[DFT-r2SCAN] monoclinic CaO5Te2 (P21/c): strongest IR peak position = 649 1/cm, intensity of the strongest IR band = 562 km/mol, total IR intensity = 5532 km/mol, highest polar LO phonon frequency = 796 1/cm
[r2SCAN+rVV10 and r2SCAN] monoclinic Bi2Cl8Hg3S2 (C2/m): strongest IR peak position = 156 1/cm, intensity of the strongest IR band = 658 km/mol, total IR intensity = 3366 km/mol, highest polar LO phonon frequency = 355 1/cm
[r2SCAN+rVV10 and r2SCAN] monoclinic tellurium trioxide (TeO3) (C2/m): strongest IR peak position = 552 1/cm, intensity of the strongest IR band = 714 km/mol, total IR intensity = 2258 km/mol, highest polar LO phonon frequency = 726 1/cm
[r2SCAN+rVV10 and r2SCAN] Rb3TlCl6 (P21/c): strongest IR peak position = 240 1/cm, intensity of the strongest IR band = 117 km/mol, total IR intensity = 1028 km/mol, highest polar LO phonon frequency = 271 1/cm
[DFT-r2SCAN] LuCuO2 (R-3m): strongest IR peak position = 318 1/cm, intensity of the strongest IR band = 1254 km/mol, total IR intensity = 2059 km/mol, highest polar LO phonon frequency = 722 1/cm
[r2SCAN+U and HSE06] NaNiH3 (Pm-3m): strongest IR peak position = 1427 1/cm, intensity of the strongest IR band = 4438 km/mol, total IR intensity = 5585 km/mol, highest polar LO phonon frequency = 1526 1/cm
[r2SCAN+rVV10 and r2SCAN] orthorhombic Cd2MgSe3 (Imm2): strongest IR peak position = 280 1/cm, intensity of the strongest IR band = 214 km/mol, total IR intensity = 1174 km/mol, highest polar LO phonon frequency = 308 1/cm
[r2SCAN+rVV10 and r2SCAN] CaMg2BiP (P3m1): strongest IR peak position = 251 1/cm, intensity of the strongest IR band = 1049 km/mol, total IR intensity = 2276 km/mol, highest polar LO phonon frequency = 333 1/cm